- Pt₇Ag₅ (space group P2/m): PBEsol lowest zone-center optical phonon frequency (negative if imaginary) 73.08 cm^-1
- Cs₂LiFeCl₆ (space group Fm3̄m): HSE12s (remark: not the ground state) theoretical VBM–CBM gap 3.39 eV
- In₆GaBi₂, (001)-oriented film, thickness ≈ 8 Å, indices referred to the ordered cell, Sn substituted for the outermost In: r²SCAN (remark: doubtful) density of states within about 0.2 eV of the Fermi energy 0.572 states/eV per atom
- KAlS₂ (space group C2/c), neutral missing sulfur atom, 32-atom supercell, referenced to the pure elements: optPBE-vdW (remark: doubtful: it includes the strain energy of another functional's geometry) defect formation energy 3.60 eV
- Sc₂GeTe₄ (space group P1̄), (001) facet, slab thickness = 19.2 Å: r²SCAN mean nearest-neighbour distance 2.815 Å, extent of the slab's atomic coordinates along the surface normal 19.09 Å, shortest interatomic contact 2.668 Å
- Sc5Pt4Ga (space group P4/mmm): r²SCAN cell parameter a 3.305 Å, unit-cell edge length c 16.43 Å, density 9.944 g/cm3, mean nearest-neighbour distance 2.833 Å, shortest interatomic contact 2.800 Å
- Pd₄Ni₅ (space group I4/mmm), (100) facet, slab thickness = 7.8 Å: r²SCAN work function 4.49 eV
- CdIn₂GeN₄ (space group I4̄2m): HSE06 theoretical maximum gap around the Fermi energy 1.169 eV, theoretical ε(lowest unoccupied) − ε(highest occupied) 1.169 eV
- Pd₈AuIn₂ (space group C2/m), (001) facet, slab thickness = 12.1 Å: HSE06 work function 4.40 eV
- Sc₂ZrNiCu₂Ga₃ (space group Amm2): r²SCAN volume per atom 15.9 A^3/atom
- NiFe (space group R3m): r²SCAN cell parameter a 2.515 Å, unit-cell edge length c 49.24 Å
- CaRuSn (space group P4/nmm), (100) surface, 6.8 Å film: r²SCAN mean nearest-neighbour distance 2.714 Å, extent of the slab's atomic coordinates along the surface normal 4.631 Å, shortest interatomic contact 2.578 Å
- Hf₄Zr₄MoW₃Ir₄ (space group P4̄3m): r²SCAN theoretical VBM–CBM gap 0.00 eV
- Ni7Au2 (space group P-31m), Cu substituting for Ni (next to 6 Au and 6 Ni), 1 in 21: PET-OMat-S (machine-learned potential) substitution energy -0.12 eV
- LaY₄Se₅ (space group R3̄m), (112̄0) facet, slab thickness = 6.1 Å: r²SCAN theoretical VBM–CBM gap 0.00 eV
- Mg₂BiN (space group R3̄m): r²SCAN volume per atom 17.5 A^3/atom
- SnGe₁₁ (space group Pm), aluminum incorporated on the germanium sublattice (site 1 of 11), 1 out of 44: r2SCAN+SOC density of states within about 0.4 eV of the Fermi energy 0.104 states/eV per atom
- GaAl₄Sb₅ (space group I4̄), neutral interstitial copper, supercell of 30 atoms: vdW-DF-cx (remark: doubtful) M_tot per cell 0.000 Bohr magnetons, largest on-site spin moment 0.000 Bohr magnetons
- InGeS₃ (space group P3̄1m), two-dimensional structure, 1L nanosheet: MS0 EA 4.22 eV
- Fe₂Ge, (110)-oriented film, ≈11 Å thick, Fe → Co substitution at the outermost Fe sites: HISS density of states within about 0.2 eV of the Fermi energy 0.262 states/eV per atom, degree of spin polarisation around E_F -3.08 %, largest on-site spin moment 3.050 Bohr magnetons
- Rh₂NiGe (space group Fm3̄m), (110) facet, slab thickness = 8.3 Å: PBEsol density of states within about 0.2 eV of the Fermi energy 1.177 states/eV per atom, degree of spin polarisation around E_F -42.56 %, largest on-site spin moment 0.674 Bohr magnetons
- CoPtCu (space group I4mm), (100) facet, slab thickness = 4.0 Å: PBEsol net magnetic moment μ 0.75 μ_B/atom
- Nb₈Co (space group I4/mmm): PET-OMat-S (machine-learned potential) Voigt–Reuss–Hill shear modulus 33.09 GPa, E_Hill 93.48 GPa, elastic stiffness coefficient c11 256.0 GPa, elastic stiffness coefficient c12 132.9 GPa, elastic stiffness coefficient c13 143.9 GPa, elastic stiffness coefficient c33 247.5 GPa
- Hf₃Ru₄Fe (space group P4/mmm), neutral ruthenium-on-hafnium antisite defect (8-fold site), supercell of 32 atoms: PBEsol density of states within about 0.4 eV of the Fermi energy 0.641 states/eV per atom, degree of spin polarisation around E_F -2.76 %, M_tot per cell 17.28 Bohr magnetons, largest on-site spin moment 3.190 Bohr magnetons